Calculated properties

Compound & Space group & Case & measured & Functional & Remark & Result \\
\hline
orthorhombic CuSr2O3 & Immm & biaxial ε_∥ = +1%, (010) plane & - & PET-OMAD-S (machine-learned potential) & without LO-TO splitting & maximum zone-center phonon frequency (no LO-TO splitting) 543 cm⁻¹ \\
tetragonal AlNiSc2 & P4/mmm & - & - & DFT (PBEsol) & - & lowest zone-center optical phonon frequency (negative if imaginary) 119.1 cm⁻¹ \\
rhombohedral HgMg3Se2Te2 & R3m & - & - & DFT-LDA & - & cell volume per atom 29.7 Å^3/atom \\
tetragonal GaZn2LiS4 & I-42m & at a pressure of 10 GPa & - & optB88-vdW & - & theoretical E_g 3.05 eV \\
tetragonal AgCoSc2 & P4/mmm & at a pressure of 3 GPa & - & r2SCAN meta-GGA & - & cell volume per atom 17.2 Å^3/atom \\
orthorhombic Ca2RbCl5 & Immm & shear strain of +1.2% between the [010] and [100] directions & - & DFT-LDA & without LO-TO splitting & maximum zone-center phonon frequency (no LO-TO splitting) 283 cm⁻¹ \\
tetragonal TiHgCu2S4 & I-42m & - & - & HSE06 hybrid DFT & - & lowest zone-center optical phonon frequency (negative if imaginary) 45.16 cm⁻¹ \\
stannite-type ZnCu2GeSe4 & - & -3.6% axial strain along [100] at fixed cross-section & unstrained ZnCu2GeSe4 (phase not stated): band gap 1.57 eV (300 K, direct, average or recommended value) & r2SCAN meta-GGA & - & theoretical E_g 0.16 eV \\
tetragonal TiPbO3 & P4mm & under uniaxial strain of -1.2% in the [100] direction & - & AM05 & - & theoretical E_g 1.76 eV \\
Sc3NiCu2 & P4/mmm & - & - & HSE03 & - & theoretical E_g 0.00 eV \\
MgZrRuAu & P4mm & - & - & rSCAN & - & E_form -0.52 eV/atom \\
orthorhombic Pd2WTi3 & Cmmm & at a pressure of 4.5 GPa & - & r2SCAN meta-GGA & - & density of states within about 0.2 eV of the Fermi energy 0.887 states/eV per atom \\